Computed values

With DD-PBE0 on HSE06 geometries, we obtain for scandium at the hafnium position (Sc_Hf) in monoclinic hafnium oxide (charge +1, spin 1, about C1 symmetry, nucleus: Sc with 7 O at 2.11 to 2.21 Å, part of the defect, 2.16 Å from the atom with the most spin) (remark: a lower, rearranged state exists) a net spin on the atom (in its Voronoi cell) of -0.016 electrons.
With PBEsol on HSE06 geometries, we obtain for a titanium–beryllium defect pair (Ti_Si–Be_Si) in 4H-silicon carbide (4H polytype, charge -1, spin 1/2, on the hexagonal site of Si and the quasi-cubic site of Si, about C1 symmetry, nucleus: Si with 4 C at 1.86 to 1.90 Å, 1.86 Å from the atom with the most spin, the 2nd highest in isotropic coupling's size of 3 such) a net spin on the atom (in its Voronoi cell) of 0.007 electrons.